DFT results

* LiRuO2F2 (I41md): r2SCAN ρ 4.79 g/cm^3, E_hull (compound itself excluded from the hull) -16 meV atom⁻¹, crystal binding energy relative to isolated atoms 4.52 eV atom⁻¹
* NaVP2S6 (Fdd2): r2SCAN ρ 2.29 g/cm^3, E_hull (compound itself excluded from the hull) 18 meV atom⁻¹, crystal binding energy relative to isolated atoms 3.77 eV atom⁻¹
* K2LaBiSe4 (P2/m): r2SCAN+rVV10 ρ 4.98 g/cm^3, E_hull (compound itself excluded from the hull) 3 meV atom⁻¹, crystal binding energy relative to isolated atoms 3.94 eV atom⁻¹
* FeV3O6 (R3): r2SCAN+U ρ 4.99 g/cm^3, E_hull (compound itself excluded from the hull) 8 meV atom⁻¹
* YNi4Be4 (I4/mmm): r2SCAN ρ 5.90 g/cm^3, crystal binding energy relative to isolated atoms 4.58 eV atom⁻¹, density of states at the Fermi level 0.46 per eV per atom
* MnCo2Pt2 (C2/m): r2SCAN ρ 13.70 g/cm^3, crystal binding energy relative to isolated atoms 5.04 eV atom⁻¹, density of states at the Fermi level 0.569 per eV per atom
* RbSrAs (P4/nmm): r2SCAN ρ 3.46 g/cm^3, E_hull (compound itself excluded from the hull) -50 meV atom⁻¹, crystal binding energy relative to isolated atoms 2.78 eV atom⁻¹
* La2MgVO6 (R-3): r2SCAN+U ρ 6.26 g/cm^3, E_hull (compound itself excluded from the hull) -22 meV atom⁻¹
* ScIr2Si2 (I4/mmm): r2SCAN ρ 10.33 g/cm^3, crystal binding energy relative to isolated atoms 6.58 eV atom⁻¹, density of states at the Fermi level 0.378 per eV per atom
* Mo3B (Cmcm): r2SCAN ρ 9.43 g/cm^3, E_hull (compound itself excluded from the hull) 79 meV atom⁻¹, crystal binding energy relative to isolated atoms 5.95 eV atom⁻¹, density of states at the Fermi level 0.62 per eV per atom
* LuVF6 (Imma): r2SCAN+U ρ 3.43 g/cm^3, E_hull (compound itself excluded from the hull) 64 meV atom⁻¹
* MgBeC (P4/nmm): r2SCAN+rVV10 ρ 2.78 g/cm^3, E_hull (compound itself excluded from the hull) 176 meV atom⁻¹, crystal binding energy relative to isolated atoms 4.44 eV atom⁻¹
* YbTe (F-43m): r2SCAN+rVV10 ρ 5.86 g/cm^3, crystal binding energy relative to isolated atoms 3.81 eV atom⁻¹
* Ta2N3 (P-4m2): PBE ρ 12.95 g/cm^3, E_hull (compound itself excluded from the hull) 33 meV atom⁻¹, crystal binding energy relative to isolated atoms 7.45 eV atom⁻¹, density of states at the Fermi level 0.21 per eV per atom
* LiVI3 (R3c): PBE ρ 4.87 g/cm^3, E_hull (compound itself excluded from the hull) 86 meV atom⁻¹, crystal binding energy relative to isolated atoms 2.89 eV atom⁻¹
* AuBr (Cmme): r2SCAN+D4 ρ 8.16 g/cm^3; vs experimental value: AuBr (tetragonal): density = 8.2 g/cm³ (298 K)
* Sb2Te2S (R-3m): r2SCAN+D4 ρ 5.84 g/cm^3, E_hull (compound itself excluded from the hull) 6 meV atom⁻¹
* perovskite LaErO3: PBE ρ 7.74 g/cm^3, E_hull (compound itself excluded from the hull) 26 meV atom⁻¹
* ZnBeS2 (I-42d): r2SCAN ρ 3.42 g/cm^3, E_hull (compound itself excluded from the hull) 12 meV atom⁻¹, crystal binding energy relative to isolated atoms 3.88 eV atom⁻¹
* KAuI3 (P21/c): r2SCAN+rVV10 ρ 5.31 g/cm^3, crystal binding energy relative to isolated atoms 2.53 eV atom⁻¹
* CaAl2SiO6 (P21/c): r2SCAN ρ 3.44 g/cm^3, E_hull (compound itself excluded from the hull) 24 meV atom⁻¹, crystal binding energy relative to isolated atoms 6.39 eV atom⁻¹; vs experimental value: CaAl2SiO6 (phase not stated): density = 3.438 g/cm³ (298 K)
* CsHg2TlAs2 (P-3m1): r2SCAN+rVV10 ρ 8.00 g/cm^3, E_hull (compound itself excluded from the hull) 64 meV atom⁻¹, crystal binding energy relative to isolated atoms 2.01 eV atom⁻¹, density of states at the Fermi level 0.03 per eV per atom
* ScVGe (I4/mmm): r2SCAN ρ 5.48 g/cm^3, crystal binding energy relative to isolated atoms 4.85 eV atom⁻¹, density of states at the Fermi level 0.643 per eV per atom
* RuPSe (P21/c): r2SCAN+rVV10 ρ 7.10 g/cm^3, E_hull (compound itself excluded from the hull) -83 meV atom⁻¹, crystal binding energy relative to isolated atoms 5.02 eV atom⁻¹; vs experimental value: density = 7.14 g/cm³ (arsenopyrite type, 298 K, X-ray density)
* beryllium diboride (BeB2) (F-43m): PBE ρ 2.54 g/cm^3, crystal binding energy relative to isolated atoms 5.43 eV atom⁻¹; vs experimental value: BeB2 (hexagonal, P6/mmm): density = 2.42 g/cm³ (theoretical density)
* PdAuSb4 (P21/c): r2SCAN ρ 9.03 g/cm^3, E_hull (compound itself excluded from the hull) 0 meV atom⁻¹, crystal binding energy relative to isolated atoms 3.16 eV atom⁻¹, density of states at the Fermi level 0.45 per eV per atom
* O3-type sodium chromium disulfide (R-3m): PBE ρ 3.21 g/cm^3, crystal binding energy relative to isolated atoms 3.79 eV atom⁻¹; vs experimental value: density = 3.3 g/cm³ (caswellsilverite, calculated from cell, X-ray)
* Fe7O8 (Immm): r2SCAN+U ρ 5.45 g/cm^3, E_hull (compound itself excluded from the hull) 77 meV atom⁻¹
* thortveitite-type cobalt pyrophosphate: r2SCAN+U ρ 4.07 g/cm^3
* CuBeS2 (I-42d): r2SCAN ρ 3.58 g/cm^3, crystal binding energy relative to isolated atoms 4.07 eV atom⁻¹, density of states at the Fermi level 0.627 per eV per atom
* silica (SiO2) (Immm): r2SCAN ρ 1.49 g/cm^3, E_hull (compound itself excluded from the hull) 129 meV atom⁻¹, crystal binding energy relative to isolated atoms 6.34 eV atom⁻¹; vs experimental value: SiO2 (amorphous, fused quartz glass): density = 2.2 g/cm³ (293 K); SiO2 (phase not stated): cohesive energy = 6.43 eV per atom (heats of formation)
* thorium tritelluride (ThTe3) (P21/m): r2SCAN+rVV10 ρ 7.15 g/cm^3, E_hull (compound itself excluded from the hull) -24 meV atom⁻¹, crystal binding energy relative to isolated atoms 4.63 eV atom⁻¹; vs experimental value: density = 7.4 g/cm³ (ZrSe3 type, monoclinic, measured density, direct density measurement)